Crystal, Symmetry, Functional, CIELAB lightness L*, Colour parameter a*, b* (CIELAB color), Chroma C*
Fe2WAl, Fm-3m, r²SCAN, 78, 1, -1, 2